Calculated properties

formula	symmetry	case	method	remark	result
a-InGaZnO (In:Ga:Zn = 2:1:3)	-	Zn atom (bonded to 4 O at 1.95 to 2.03 Å), defect-free quenched configuration #4	LAK on r²SCAN geometries	such values missed their lab check; a learned potential made the glass	⁶⁷Zn NMR quadrupolar coupling parameter C_Q 23.8 MHz
amorphous In-Ga oxide (In:Ga = 2:1)	-	In atom (bonded to 6 O; 3.94 Å from the defect) at two interstitial H from a split H2 (charge 0; as one H on metal and a hydroxyl; the metals nearest to either H are In at 1.8 Å, Ga at 2.6 Å, In at 2.7 Å, In at 2.7 Å and In at 2.8 Å)	LAK on r²SCAN geometries	such values missed their lab check, which had only other elements; a learned potential made the glass	¹¹⁵In quadrupole coupling C_Q (eQV_zz/h) 236 MHz
Al2O3 (amorphous, bare surface)	-	surface Al atom (bonded to 5 O; 2.4 Å below the adsorbate-free surface's top heavy atom) beside intact adsorbed ZrCl4, surface concentration Γ = 0.90 nm⁻²	PBEsol ΔSCF on r²SCAN+rVV10 geometries	its lab check passed, but had no case like this; one small patch, and a learned potential made the glass; its calibration, in a metal, may not carry over; at best metastable, as a reacted form is lower	Al 2p3/2 binding energy (referenced to the vacuum level of the adsorbate-free surface, calibrated to one measured line) 80.03 eV
reaction Ir(hfac)(CO)2* + O* → Ir(CF3C(O)CC(CF3)O)(CO)2* + OH* on Ir(111) precovered with 5.0 O per nm²	-	1.61 nm² cell, hfac: hexafluoroacetylacetonate	r²SCAN+rVV10//rev-vdW-DF2	the same calculation in rev-vdW-DF2 missed its lab check on clean surfaces' barriers; the clean surface's cell may differ in width	difference in gas-referenced transition-state energy between the covered and clean surfaces (covered − clean) 1.02 eV
Ta diffusion along the coincidence interface of Rh(111) with Si-terminated 3C-SiC(111)	-	matched at 4:3 surface cells, rotated by 30°, SiC strained by 0.7% and 0.7%	r2SCAN	this method missed its lab check; an idealized interface	vacancy-mediated migration barrier of substitutional Ta on Rh sites along [-101], as an Ta–vacancy pair 2.08 eV; vacancy-mediated migration barrier of substitutional Ta on Rh sites along [1-21], as an Ta–vacancy pair 2.08 eV
ferrite (iron)	-	substitutional rhenium (ReFe)	PBEsol	-	local magnetic moment on the solute atom -0.3 Bohr magnetons; total magnetization change on defect formation -2.2 Bohr magnetons
niobium disilicide (NbSi2)	P6222, no. 180	platinum at an interstitial site (Pt_i)	optB86b-vdW on r²SCAN geometries	not checked against measurements	solution energy of Pt relative to bulk Pt 2.22 eV
tetragonal (P42/nmc) Hf0.5Zr0.5O2 with Y on 6.25% of the cation sites and Cl on 3.12% of the anion sites	-	stress-free, one quasi-random Hf15Zr15Y2O62Cl2 cell	r²SCAN+rVV10	this method missed its lab check; the tetragonal cell is distorted, and is tetragonal only on average	average low-frequency dielectric constant at constant strain 48.6; lowest principal clamped static permittivity ε^S 19.8; intermediate principal component of the static permittivity tensor (clamped) 56.0; largest principal static dielectric constant at fixed strain 70.1
aqueous Si-O scission with OH⁻ as the etching species (Si(OH)3-OSi(OSiH3)3 cluster for SiO2)	-	3 extra explicit H2O, [etchant] = 1 M, associative pathway	ωB97M-V/SMD//B3LYP-D4	this method missed its lab check	electronic energy of the reactant complex relative to the isolated reactants -100.8 kJ/mol; electronic energy change from the isolated reactants to the first TS (silicon–oxygen bond formation and hydrogen transfer) -46.3 kJ/mol; electronic energy change on forming the intermediate adduct from the isolated reactants -96.7 kJ/mol; ΔE_elec of the Si–O bond-breaking transition state TS2 vs. separated reactants -68.7 kJ/mol; electronic energy change from the isolated reactants to the product complex -94.3 kJ/mol
tantalum (Ta)	Im-3m, no. 229	kink in a ledge lying along [001] on the (110) surface plane, using the kinked (10 5 -1) surface without reconstruction, kink separation 8.2 Å, terraces of width 7.0 Å	r²SCAN+rVV10 on rescaled PBEsol geometries	this method missed its lab check	kink formation energy E_k 301 meV; mean thermal kink spacing x_0 (independent-kink estimate, 25 °C) 20000 nm; mean thermal kink spacing x_0 (independent-kink estimate, 200 °C) 270 nm; mean thermal kink spacing x_0 (independent-kink estimate, 400 °C) 30 nm
anatase TiO2(001) hydroxylated to 4.7 terminal OH groups/nm²	-	O atom (bonded to H and P; donating an H bond to O; O-P 1.57 Å) of intact adsorbed BuPO3H2, surface concentration Γ = 0.78 nm⁻²	HSE06 ΔSCF on r²SCAN+rVV10 geometries	not checked against measurements; the real surface's full reconstruction is left out	core-level O 1s binding-energy shift (relative to O bonded to H and P in gaseous BuPO3H2) -0.91 eV
reaction AlH(CH3)2* → Al(CH3)2* + H* on Al-terminated γ-TiAl(110) precovered with 4.4 N(CH3)2 per nm²	-	simulation cell of 1.37 nm² in the surface plane	rev-vdW-DF2	this method puts whole depositions too far uphill; the layer rearranges into a higher form than its reference, and a lower one may exist; an adsorbed state may be short-lived	energy change of the surface reaction, each species adsorbed on its own -0.95 eV